Computed values

Task: estimate the rev-vdW-DF2 result for the (10-10) facet of OsZrAs (P-62m, no. 189) (5.7 Å film).
Answer: density of states within about 0.2 eV of the Fermi energy 0.686 states/eV per atom

Q: What does HISS give for the (10-10) facet of hexagonal cobalt(II) sulfide (8.6 Å film)?
A: The density of states within about 0.2 eV of the Fermi energy is 0.379 states/eV per atom.

Q: What does GGA-PBEsol give for the (001) facet of Ni5Pt6Mo (Immm, no. 71) (11.4 Å film)?
A: The density of states within about 0.2 eV of the Fermi energy is 1.216 states/eV per atom, the spin polarisation near the Fermi level is -33.08 % and the highest spin moment of any atom is 0.527 μB.

Task: estimate the HISS result for RuMn4Nb5 (P4/mmm, no. 123).
Answer: density of states within about 0.2 eV of the Fermi energy 0.310 states/eV per atom

Task: estimate the DFT-LDA result for the (110) facet of YMg2Sr (P4/mmm, no. 123) (13.9 Å film).
Answer: density of states within about 0.2 eV of the Fermi energy 1.312 states/eV per atom

Q: What does r²SCAN give for a (001)-oriented film of AlPd2 (about 15 Å thick) (remark: doubtful)?
A: The density of states within about 0.2 eV of the Fermi energy is 0.339 states/eV per atom.

Q: What does r²SCAN-L give for InTi3 (Fm-3m, no. 225)?
A: The density of states within about 0.2 eV of the Fermi energy is 0.965 states/eV per atom, the average electron speed at the Fermi level is 2.372 10⁵ m/s, the spin polarisation near the Fermi level is -22.09 % and the highest spin moment of any atom is 1.251 μB.

Q: What does r²SCAN give for the (100) facet of Zn2CoMn (I4/mmm, no. 139) (7.3 Å film)?
A: The density of states within about 0.2 eV of the Fermi energy is 0.354 states/eV per atom, the spin polarisation near the Fermi level is 14.24 % and the highest spin moment of any atom is 4.013 μB.

Task: estimate the GGA-PBEsol result for the (010) facet of FeNbGe (Pnma, no. 62) (7.6 Å film).
Answer: density of states within about 0.2 eV of the Fermi energy 0.857 states/eV per atom, spin polarisation near the Fermi level -7.16 % and highest spin moment of any atom 2.275 μB

Q: What does r²SCAN give for Pd2AuTe6 (P-31m)?
A: The density of states within about 0.2 eV of the Fermi energy is 0.524 states/eV per atom.

Task: estimate the r²SCAN result for the (100) facet of Al2Cu5Si (I4/mmm, no. 139) (3.8 Å film).
Answer: density of states within about 0.2 eV of the Fermi energy 0.433 states/eV per atom

Q: What does SG4 give for the (100) facet of Pt7Ti (I4/mmm, no. 139) (7.8 Å film)?
A: The density of states within about 0.2 eV of the Fermi energy is 0.992 states/eV per atom.

Task: estimate the r²SCAN result for the (110) facet of Ga4NiTi5 (P4/mmm, no. 123) (5.9 Å film) (remark: doubtful).
Answer: density of states within about 0.2 eV of the Fermi energy 1.028 states/eV per atom

Q: What does HSE12 give for Sc5RhGa4 (P4/mmm) (remark: doubtful)?
A: The density of states within about 0.2 eV of the Fermi energy is 0.297 states/eV per atom.

Q: What does SOGGA give for the (100) facet of Hf2Te (C2/m, no. 12) (22.6 Å film)?
A: The density of states within about 0.2 eV of the Fermi energy is 0.753 states/eV per atom.

Task: estimate the r²SCAN result for the (100) surface of Ta2VRu5 (Pbam) (5.3 Å film).
Answer: density of states within about 0.2 eV of the Fermi energy 0.789 states/eV per atom

Task: estimate the HSE12s result for In2Te (Cmcm, no. 63).
Answer: density of states within about 0.2 eV of the Fermi energy 0.308 states/eV per atom

Task: estimate the MS0 result for the (100) facet of Cr2As (P4/nmm, no. 129) (7.0 Å film) (remark: doubtful).
Answer: density of states within about 0.2 eV of the Fermi energy 0.524 states/eV per atom, spin polarisation near the Fermi level 14.48 % and highest spin moment of any atom 3.518 μB

Q: What does HSE give for the (11-20) facet of Sn2Pd3Mg2 (R3m, no. 160) (6.7 Å film)?
A: The density of states within about 0.2 eV of the Fermi energy is 0.394 states/eV per atom.

Q: What does GGA-PBEsol give for the (001) facet of Cr2Ti2C3 (C2/m, no. 12) (9.6 Å film)?
A: The density of states within about 0.2 eV of the Fermi energy is 0.658 states/eV per atom, the spin polarisation near the Fermi level is -4.05 % and the highest spin moment of any atom is 1.028 μB.

Q: What does HSE give for the (100) facet of In2AsSb (C2/m, no. 12) (13.5 Å film)?
A: The density of states within about 0.2 eV of the Fermi energy is 0.410 states/eV per atom.

Task: estimate the WC result for the (10-10) facet of Al3CoNb2 (P63/mmc, no. 194) (4.4 Å film).
Answer: density of states within about 0.2 eV of the Fermi energy 0.844 states/eV per atom, spin polarisation near the Fermi level 7.14 % and highest spin moment of any atom 0.448 μB

Q: What does HISS+SOC give for the (100) facet of Ir2BaAs2 (I4/mmm, no. 139) (4.0 Å film)?
A: The density of states within about 0.2 eV of the Fermi energy is 0.724 states/eV per atom.

Q: What does HSE give for a (110)-oriented film of GaSc3O (about 13 Å thick (on the ordered crystal's own axes))?
A: The density of states within about 0.2 eV of the Fermi energy is 0.488 states/eV per atom.

Task: estimate the GGA-PBEsol result for Ag (silver).
Answer: density of states within about 0.2 eV of the Fermi energy 0.264 states/eV per atom and average electron speed at the Fermi level 14.12 10⁵ m/s

Task: estimate the r²SCAN result for the (010) surface of Au4ZnGe (Fddd) (4.5 Å film).
Answer: density of states within about 0.2 eV of the Fermi energy 0.381 states/eV per atom

Q: What does GGA-PBEsol give for the (110) facet of MoTa3Si2 (Fmm2, no. 42) (4.3 Å film)?
A: The density of states within about 0.2 eV of the Fermi energy is 0.717 states/eV per atom.

Q: What does HSE give for Ga4Ir5Ru (P4/mmm, no. 123)?
A: The density of states within about 0.2 eV of the Fermi energy is 0.344 states/eV per atom.

Task: estimate the r²SCAN result for a (10-10)-oriented film of AlCu5 (about 8 Å thick ({11-20} on the underlying hexagonal axes), with Ag for the outermost Cu).
Answer: density of states within about 0.2 eV of the Fermi energy 0.311 states/eV per atom

Q: What does r²SCAN give for the (11-20) facet of Sc2SiSe (R-3m, no. 166) (11.3 Å film)?
A: The density of states within about 0.2 eV of the Fermi energy is 0.295 states/eV per atom.

Q: What does GGA-PBEsol give for the (110) surface of Co5Pt4 (I4/mmm) (11.1 Å film)?
A: The density of states within about 0.2 eV of the Fermi energy is 1.161 states/eV per atom, the spin polarisation near the Fermi level is -59.78 % and the highest spin moment of any atom is 1.942 μB.

Task: estimate the GGA-PBEsol result for the (001) facet of Zn3Y (Pnma, no. 62) (14.9 Å film).
Answer: density of states within about 0.2 eV of the Fermi energy 0.612 states/eV per atom